Calculated properties

* oxygen vacancy with incorporated nitrogen near the interface of amorphous SiO2 on amorphous InGaZnO4, model 2, 1.3 Å deep in a-InGaZnO4, measured from interface 2: TASK (remark: one site in one model; a metastable level in HSE06; the defect moves or rebonds away from this site; includes a wider rearrangement of the stack; the same calculation in HSE06 missed its lab check) defect level (+2/+1) above EV of a-InGaZnO4 1.23 eV